{"formula": "HfTi4NbN6", "sg": "P3m1", "case": "neutral Va_N defect (site 5 of 6), supercell size: 48 atoms, reference: pure elements", "xc": "HSE", "remark": "doubtful: it includes the strain energy of another functional's geometry", "ΔEf [eV]": 1.93}
{"formula": "CsGdZnTe3", "sg": "Cmcm", "case": "neutral Gd vacancy, 36-atom cell", "xc": "HSE", "M_tot per cell [μ_B]": 34, "largest atomic spin magnetic moment [μ_B]": 7.065}